Calculated properties

With r²SCAN, we obtain for orthorhombic Zr₂ON₂ in Ibca a ρ_calc of 5.77 g/cc, a ΔE vs. competing phases of 11 meV/atom and a crystal binding energy relative to isolated atoms of 7.15 eV/atom. With RPBE, we obtain for a (101̄0)-oriented surface of hexagonal manganese monoarsenide an oxygen adsorption energy calculated with the RPBE functional of 0.259 eV. Calculations on CdSiAsP in Cc with the study of doping limits (r2SCAN, against HSE06's band edges) yield a p-type Fermi-level pinning energy above the valence-band maximum of -0.17 eV and an n-type doping limit (E_CBM − E_F) of 0.11 eV. With r2SCAN+rVV10, we obtain for a neutral vacant Se site (Va_Se) in orthorhombic Ta₂Pd₃Se₈ in Pbam a change in total cell magnetization due to one vacancy of 0.00 μB. With r2SCAN+rVV10, we obtain for the (0001) surface of hcp Re in P63/mmc a surface energy γ of 3.2 J/m2. With r²SCAN, we obtain for Ba2Ag3In in Cm a ΔH_f of -0.3 eV/atom. With G0W0 from r2SCAN, we obtain for monoclinic calcium triphosphide in C2/m (start: r²SCAN) a G0W0-corrected r2SCAN minimum direct band gap of 0.97 eV and an energy difference between the lowest direct and fundamental quasiparticle gaps (G₀W₀, r²SCAN starting point) of 0.11 eV. Calculations on a (112)-oriented surface of tetragonal BaAgInSn₂ in I4mm with r2SCAN+rVV10 yield a surface energy γ of 0.7 J/m2. Calculations on a (411)-oriented surface of tetragonal AgAl₈ in I4/mmm with r²SCAN yield a work function φ of 4.2 eV. Calculations on a (0001)-oriented surface of hexagonal InTa₂Se₄ in P6₃/mmc with r2SCAN+rVV10 yield a work function φ of 5.5 eV. With r²SCAN, we obtain for Ca5Si2N6 in C2/c a ρ_calc of 3.07 g/cc, a ΔE vs. competing phases of -31 meV/atom and a crystal binding energy relative to isolated atoms of 5.08 eV/atom. With r²SCAN, we obtain for a (102)-oriented surface of L10 VPt a surface energy γ of 2.6 J/m2. Calculations on triclinic BaSrPrNbO₆ in P1̄ with HSE (remark: 4f moments left out) yield a total magnetic moment per atom of 0.0 μB/atom. Calculations on the (11-20) surface of Zr5AlSn3 in P63/mcm with r²SCAN yield a work function φ of 3.9 eV. Calculations on rhombohedral Ra₃Sb₂O₈ in R3̄m with r²SCAN yield a ρ_calc of 7.20 g/cc, a ΔE vs. competing phases of 42 meV/atom and a crystal binding energy relative to isolated atoms of 4.75 eV/atom. Experimentally, CsF (Fm-3m) has a density of 4.64 g/cm³ (single crystal) and a cohesive energy of 164.5 kcal/mol. With r²SCAN, we obtain for CsCl-type caesium fluoride a ρ_calc of 5.25 g/cc, a ΔE vs. competing phases of 72 meV/atom and a crystal binding energy relative to isolated atoms of 3.55 eV/atom. With r2SCAN+rVV10, we obtain for the (10-12) surface of LiBaAs in P-6m2 (remark: may be polar) a surface energy γ of 0.8 J/m2. Calculations on Ni incorporated on the Al sublattice (Ni_Al) in orthorhombic Al₂HfO₅ in Cmcm with the study of a defect (r2SCAN, against HSE06's band edges) yield a formation energy of the defect with the Fermi level at mid-gap, under growth conditions that favour it of -0.42 eV. With r²SCAN, we obtain for orthorhombic Ti₂AlGe₃ in Amm2 a ΔH_f of -0.5 eV/atom. With derived from HSE06, and from the study of a defect (r2SCAN, against HSE06's band edges, with one trapped carrier's self-interaction removed), we obtain for Al incorporated on the Ti sublattice (Al_Ti) in pre-perovskite lead(II) titanate in I4/m a ΔE between dopant acceptor level E_A and nearest band edge of 0.79 eV. Calculations on orthorhombic Mg₂CdTeSe₂ in Cmc2₁ with r2SCAN+rVV10 yield a ΔH_f of -1.1 eV/atom. With r²SCAN, we obtain for monoclinic Sr₂PdIn₃ in Cm a cell volume per atom of 28 Å³ per atom. With r²SCAN, we obtain for monoclinic NiVO₄ in C2/c a ΔH_f of -1.9 eV/atom. With r2SCAN+rVV10, we obtain for tetragonal Rb₂SbBr₅ in I4mm a total magnetic moment per atom of 0.0 μB/atom. With derived from r2SCAN, and from the RPA on the lowest face (on RPBE's orbitals, with r2SCAN's relaxation), we obtain for cubic V₆OsSi in Pm3̄ a shear modulus × atomic spacing / surface energy (RPA) of 8.7. With HSE, we obtain for Cu2HgSiSe4 in Pmn21 a computed band gap of 1.1 eV. Calculations on tetragonal SrLa₂Te₄ in I4̄2d with r²SCAN yield a formation energy E_f of the most favorable swap defect between two different elements of 0.04 eV. Calculations on the (010) surface of La7Ta8SbO8N16 in P1 with r²SCAN (remark: may be polar) yield a surface energy γ of 1.4 J/m2. Calculations on AgBiS in Pnma with r²SCAN yield a cell volume per atom of 28 Å³ per atom. With r²SCAN, we obtain for a (101)-oriented surface of tetragonal MnNi₆Zn in P4/mmm a work function φ of 4.4 eV. Calculations on LiMgBO3 in C2/c with HSE yield a computed minimum direct energy gap of 6.85 eV. Calculations on a (010)-oriented surface of σ-dinickel diphosphate in P2₁/c with the study of adsorption in HSE06 (starting from r2SCAN's structures) yield an adsorption energy E_ads of H at the HSE06 level of 1.45 eV.